Simulation summary

| compound | symmetry | system | method | remark | result |
|---|---|---|---|---|---|
| binding of C₃H₂O₄²⁻ to [Fe(H₂O)₆]³⁺ in water to give [Fe(C₃H₂O₄)(H₂O)₄]⁺ and 2 H₂O | - | ligand, in any protonation state: malonate | LC-ωPBE-D3(BJ)/SMD//B3LYP-D4 with no outer waters | the same calculation in ωB97M-V/SMD missed its lab check; the method's mean absolute error on like measurements is 8.8 log units | lg K for complex formation at 25 °C 28.6 |
| alpha-quartz SiO₂ | P3₂21, no. 154 | magnesium incorporated on the silicon sublattice adjacent to an interstitial hydrogen atom, total spin moment of 0 μB in the +1 charge state and 1 μB in the 0 charge state, with a metastable structure in the +1 charge state | DFT-r2SCAN | it has rearranged away from the named sites; this method missed its lab check | (+/0) charge transition level above the VBM 0.20 eV; (+/0) charge transition level below the CBM 6.41 eV |
| TiO₂ (amorphous) | - | one H2O molecule, passing through a ring of 5 Ti and 5 O at one periodic cell's bottleneck, centred 1.6 Å from the nearest atom of the undisturbed structure, closest contact 1.48 Å between H of the gas and O of the glass | PBE0-D3(BJ) on r2SCAN+rVV10 geometries | not checked against measurements; a learned potential made the glass; bonds of the glass change; for the intact gas, which may also react with the glass; a lower path may be missing | permeation barrier (highest point on the lowest-barrier path through the glass, relative to the free gas) 1.51 eV; bottleneck energy of the easiest diffusion path through the glass, relative to the most stable site 2.12 eV |
| interstitial H near the interface of Si4O5N2 on Si(001) | - | 1.9 Å into the amorphous Si4O5N2 from interface 2, bonded to 1 N at charge +1, bonded to 1 Si at charge -1 | DFT-HSE06 | one site in one model | net spin magnetic moment in charge state +1 0.00 μ_B; nearest-neighbour distance of the H atom (H–N), q = +1 1.028 Å; IAO-based partial atomic charge on H at total charge +1 0.34 e |
| a free-standing (010) film of 6 cation layers cut from polar orthorhombic (Pca21) Hf0.5Zr0.5O2 | - | polar axis c, Hf and Zr in alternate planes, with 2 × (O replaced by NH) on each face per 27 Å² cell | r2SCAN on r2SCAN+rVV10 geometries | not checked against measurements | surface energy per unit area (mean of both faces, relative to the crystal and free NH3 and H2O at 0 K) 3.10 J/m^2; formation energy relative to bulk monoclinic P21/c and gas-phase NH₃ and H₂O at 0 K 909.8 meV per cation; relative energy of the parent bulk polymorph, referenced to bulk monoclinic P21/c 54.6 meV per cation; E(products) − E(reactants) per O replaced by NH when the bare slab reacts with NH₃ and liberates H₂O 0.940 eV |
| Si-terminated HfSi(210) slab with SiI₂OCH₃ adsorbed (bulk axes b < c < a) | - | - | optB88-vdW//rev-vdW-DF2 | the same calculation in rev-vdW-DF2 missed its lab check | formation energy relative to CH₄(g), H₂O(g), SiH₄(g), HI(g) and H₂(g) -3.71 eV |
| step in which adsorbed Rh(PF₃)₂ and adsorbed AlH₃Cl react to give adsorbed RhH(PF₃)₂ and adsorbed AlH₂Cl on Al/Rh-terminated RhAl(110) | - | - | rev-vdW-DF2 | this method puts whole depositions too far uphill | reaction energy relative to isolated adsorbed species, without coadsorbate interactions -0.22 eV |
| reaction Al(N(CH3)2)(acac)* → Al(N(CH3)2)* + acac* on Al-terminated RuAl(100) | - | acac: acetylacetonate | r2SCAN+rVV10//rev-vdW-DF2 | the same calculation in rev-vdW-DF2 missed its lab check | transition-state energy relative to the adsorbed reactant 2.26 eV |
| amorphous mixed oxide of indium, gallium and zinc in the atomic proportions 2:2:1 | - | O atom (bonded to 3 In and 1 Zn; 3.95 Å from the defect) at interstitial H (charge -1; as a hydroxyl; nearest metals Ga at 2.4 Å, In at 2.4 Å, Zn at 2.5 Å, Zn at 2.7 Å and In at 3.1 Å) | DFT-r2SCAN | such values missed their lab check; a learned potential made the glass; metals trap two of the electrons, and in HSE06 such forms are almost never as stable as charge +1; includes a lasting rearrangement of the glass | C_Q (e²qQ/h) of ¹⁷O -1.45 MHz; quadrupole asymmetry parameter η 0.60 |
| bond scission in CNH₂* to give NH₂* and a carbon adatom on the Ru/Si-terminated (110) facet of RuSi in its CsCl-type phase | - | - | rev-vdW-DF2 | this method missed its lab check; the surface itself rearranges | transition-state energy relative to the adsorbed reactant 1.41 eV |
| (2×2)-O_fcc/Ir(111) at θ_O = 0.25 | - | C atom (bonded to H and 2 C, and to Ir of the surface) of intact adsorbed MgCp2, coverage 0.98 × 10¹⁴ cm⁻² | r2SCAN+rVV10 | partly dissociated, with a bond stretched by over 18% | C-H bond distance 1.10 Å; smallest bonded C–C distance 1.47 Å; C-C bond length (max) 1.48 Å; C(adsorbate)-Ir(surface) bond distance 2.18 Å; perpendicular height above the outermost heavy atom of the adsorbate-free substrate 1.1 Å |
| Ta lattice-matched in-plane to an Rh(111) substrate | - | - | RPBE | the same calculation in r2SCAN+rVV10 missed its lab check on wetting | formation energy per atom of monolayer 1 relative to the unstrained bulk metal (negative = wetting) 0.27 eV; energy per atom to add ML 2, referenced to strain-free bulk metal 0.26 eV; energy per atom to add ML 3, referenced to strain-free bulk metal 0.47 eV; formation energy of the first monolayer per unit area, from the bulk metal and the bare substrate 0.66 J/m^2; adsorption energy per atom of the first monolayer, free-atom reference (positive = exothermic) 7.21 eV; burial energy per atom of the first monolayer, below the substrate's top layer -1.03 eV |
| a-InGaZnO₄ obtained at a quenching rate of 3 K ps⁻¹ | - | In atom (bonded to 6 O; 2.53 Å from the defect) at interstitial H (charge +1; as a hydroxyl; nearest metals In at 2.5 Å, In at 2.7 Å, In at 2.7 Å, Zn at 2.7 Å and Ga at 2.7 Å) | LAK on r2SCAN geometries | such values missed their lab check, which had only other elements; a learned potential made the glass | quadrupole coupling constant C_Q of ¹¹⁵In 204 MHz |
| amorphous In-Ga-Zn oxide (In:Ga:Zn = 1:3:2) | - | O atom (bonded to 1 In, 1 Ga and 2 Zn; 3.90 Å from the defect) at an O vacancy (charge +2; the missing O was bonded to 2 In and 1 Zn; nearest metals In at 2.2 Å, In at 2.5 Å, Zn at 2.7 Å, Ga at 3.4 Å and Ga at 3.5 Å) | LAK on r2SCAN geometries | such values missed their lab check; a learned potential made the glass; includes a lasting rearrangement of the glass | C_Q (e²qQ/h) of ¹⁷O -2.31 MHz |
| zinc blende GaAs | F4̄3m, no. 216 | interstitial iron atom, charge q = 0, 2S = 2, n_def = 1×10²⁰ cm⁻³ | PBEsol (partly with r2SCAN force constants) + T-matrix and Boltzmann transport | the same calculation in r2SCAN missed its lab check; leaves out scattering by the defect's spin or reorientation | phonon thermal conductivity at 200 K 30.9 W m⁻¹ K⁻¹; phonon thermal conductivity at 400 K 17.1 W m⁻¹ K⁻¹; phonon thermal conductivity at 600 K 11.8 W m⁻¹ K⁻¹ |
| tetragonal NiNb₄Si | P4/mcc, no. 124 | structure optimized with r2SCAN | DFT-PBEsol | - | ρ₀λ product along a (constant mean free path approximation) 20.4 ×10⁻¹⁶ Ω m²; ρ₀λ product along c (constant mean free path approximation) 10.1 ×10⁻¹⁶ Ω m²; resistivity-mean free path product ρλ in the constant-λ approximation (from the orientationally averaged conductivity) 15.2 ×10⁻¹⁶ Ω m² |
| gas-phase dissociative ionization e⁻ + Hf(NMe2)(OH)2 → Hf(OH)2⁺ + NMe2 + 2 e⁻ | - | - | B2GP-PLYP-D3(BJ)//ωB97X-D3(BJ) | not checked against measurements | thermochemical threshold at 0 K 10.39 eV |
| amorphous In-Ga-Zn oxide (In:Ga:Zn = 1:1:2) | - | In atom (bonded to 6 O; 3.88 Å from the defect) at an O vacancy holding one H (charge -1; as H on metal; the missing O was bonded to 3 In and 1 Zn; nearest metals Zn at 1.9 Å, In at 2.2 Å, In at 2.6 Å, In at 3.1 Å and Zn at 3.7 Å) | LAK on r2SCAN geometries | such values missed their lab check, which had only other elements; a learned potential made the glass; metals trap two of the electrons, and in HSE06 such forms are almost never as stable as charge +1; includes a lasting rearrangement of the glass | quadrupole coupling constant C_Q of ¹¹⁵In -278 MHz |
| [Al(N(CH₃)₂)2I] adsorbed on the Al₃Sc(111) slab with both Al and Sc in its terminating layer | - | - | r2SCAN+rVV10//rev-vdW-DF2 | the same calculation in rev-vdW-DF2 missed its lab check; some starts fell apart, so it may be short-lived | E_ads (negative if bound) -2.30 eV; formation energy referenced to solid Al and gas-phase CH₄, NH₃, HI and H₂ 0.45 eV |
| short-circuited Ru(0001)/Hf₀.₅Zr₀.₅O₂(111)/Ru(0001) capacitor with a polar Pca2_1 film | - | 6 cation planes thick, ordered alloy, hcp Ru strained to fit the film, abrupt single-domain model, polarization counted from cubic fluorite, with Si in place of all the outermost cations at its top interface, at the top electrode | RPBE on r2SCAN+rVV10 geometries | the same calculation in r2SCAN+rVV10 missed its lab check; includes any change in the interface's bonding | n-type Schottky barrier for P away from the electrode relative to P toward it -0.60 eV |
| fluorinated m-HfO₂(1̄11) with 18.3 F/nm² | - | ligand transfer F* + AlCl(CH3)2 → CH3* + AlFCl(CH3), which hands CH3 to a top Hf atom (originally bonded to 5 F and 3 O), periodic surface cell, 1.31 nm² in area | HSE06-D3(BJ)//r2SCAN+rVV10 | not checked against measurements; other bonds change too; the starting site has a lower form; the surface is metastable, as it has a lower form | ΔE_rxn (separated reactants → separated products) 0.31 eV; E(adsorbed products) − E(separated reactants) -1.21 eV; desorption energy of the product molecule 1.51 eV |
| gaseous OsS2 | - | name: osmium disulfide | ωB97M-V//ωB97X-D3(BJ) | - | Os 5d contribution to the orbital occupied by the extra electron at the optimized anion geometry 94 %; S 3p contribution to the orbital occupied by the extra electron at the optimized anion geometry 6 %; excess-electron orbital RMS radius (optimised anion) 1.2 Å |
| gas-phase reaction Si(OCH3)3(CH2CH2CH3) + SiF(OSiH3)3 → SiF(OCH3)2(CH2CH2CH3) + Si(OCH3)(OSiH3)3 | - | second reactant: a molecular model of a fluoride; surface modeled: silica | ωB97X-D3(BJ) | - | Si-F bond length in the first product (bond formed by the reaction) 1.61 Å; Mayer bond index for the Si-F bond formed in the first product 1.10; Hirshfeld charge of Si in the first product 0.52 e; Si-O distance (new bond, second product) 1.62 Å; Mayer bond order (MBO) of the newly formed Si–O bond in the second product 1.24; net charge on the second product's reaction-site silicon from Hirshfeld population analysis 0.60 e |
| gas-phase dissociative electron attachment e⁻ + C4F10 → n-C4F9⁻ + F | - | parent molecule: decafluorobutane | r2SCAN-D4//ωB97X-D3(BJ) | not checked against measurements | thermochemical threshold at 0 K 3.29 eV |